Formula, System, Theory, Remark, Energy referenced to the wurtzite polymorph [meV per formula unit]
sphalerite-type Ga0.75Sc0.25N with Y occupying 16.7% of the cation sublattice, "fully relaxed, single Ga28Sc12Y8N48 SQS", DFT (LDA), not checked against measurements, 74.0
"layered hexagonal AlN (layers constrained to be planar) with 25% of all cations replaced by B, exclusively in alternate basal planes", "no applied stress or strain, modeled with an Al36B12N48 cell", HSE06 on r²SCAN+rVV10 geometries, not checked against measurements, 320.2
sphalerite-type AlN with Sc occupying 41.7% of the cation sublattice, "fully relaxed, single Al28Sc20N48 SQS", HSE06 on r²SCAN+rVV10 geometries, not checked against measurements, 56.4
"lutetium-doped Al0.67Sc0.33N, rocksalt phase, doping level 4.17% of cation sites", "fully relaxed, single Al30Sc16Lu2N48 SQS", DFT (r2SCAN), the same calculation in r2SCAN+rVV10 missed its lab check, 158.5
"lanthanum-doped Al0.75Sc0.25N, rocksalt phase, doping level 2.08% of cation sites", "fully relaxed, single Al35Sc12LaN48 SQS", HSE06 on r²SCAN+rVV10 geometries, the same calculation in r2SCAN+rVV10 missed its lab check, 221.6
Si-doped zinc-blende AlN (12.5% of cation sites) with 4.17% compensating cation vacancies, "fully relaxed, single Al40Si6N48 SQS", DFT (LDA), not checked against measurements, 47.8
layered hexagonal (held flat) GaN with Nd on 33.3% of the cation sites, "stress-free, one quasi-random Ga32Nd16N48 cell", DFT (LDA), not checked against measurements, 290.3
zinc blende Ga0.75Sc0.25N with La on 12.5% of the cation sites, "stress-free, one quasi-random Ga30Sc12La6N48 cell", DFT (LDA), not checked against measurements, 51.6